Calculated properties

When B2 Fe7 Sc3(10-11) in #166 is calculated with DFT (r2SCAN), the surface energy per unit area is 2.3 J m-2. When Ge3 Se2 Te1(11-20) in #156 is calculated with DFT (r2SCAN), the surface energy per unit area is 0.3 J m-2. When C2 Nb3(010) in #12 is calculated with DFT (r2SCAN), the surface energy per unit area is 2.1 J m-2. We ran r2SCAN+rVV10 on Ge3 Ta5(112) in #140 and found that its surface energy per unit area is 2.3 J m-2. We ran DFT (r2SCAN) on P3 Sb1 Si2 Zn2(11-1) in #5 and found that its surface energy per unit area is 0.8 J m-2. When Co1 Nb1 O6 Sr2(311) in #225 (spin polarization neglected) is calculated with DFT (r2SCAN) (remark: may be polar), the surface energy per unit area is 2.0 J m-2. When Ge3 Mn2 O8(31-1) in #12 is calculated with DFT (r2SCAN), the surface energy per unit area is 0.9 J m-2. When Fe1 Mn1 P2(102) in #26 is calculated with DFT (r2SCAN), the surface energy per unit area is 1.4 J m-2. When Cd1 Cu2 Ge1 Se2 Te2(001) in #42 is calculated with r2SCAN+rVV10, the surface energy per unit area is 0.5 J m-2. We ran DFT (r2SCAN) on Al1 Ni1 Sc1(20-21) in #189 (spin polarization neglected) and found that its surface energy per unit area is 1.7 J m-2. We ran r2SCAN+rVV10 on Bi5 S8(210) in #216 (remark: perhaps lowered by a distortion) and found that its surface energy per unit area is 0.3 J m-2. When In2 S2 Te1(110) in #9 is calculated with r2SCAN+rVV10 (remark: may be polar), the surface energy per unit area is 0.5 J m-2.